DFT results

Li₂SnGeS₄ (Cm, monoclinic), antimony atom occupying a germanium lattice site, 1 in 4; r2SCAN; substitutional energy: 1.83 eV
W₂MoS₄Te₂, sheet; GW (G₀W₀@r²SCAN); theoretical widest band gap in the vicinity of the Fermi level: 2.229 eV; theoretical highest occupied to lowest unoccupied eigenvalue gap: 2.229 eV
Fe5NiB6 (Amm2), P substituting for B (site 1 of 4), 1 in 18; N12 (remark: doubtful: it includes the strain energy of another functional's geometry); substitutional energy: 0.19 eV
Ni₂Au₂In (C2/c, monoclinic); WC; mean density of states in a window of roughly ±0.4 eV centred on E_F: 0.673 states/eV per atom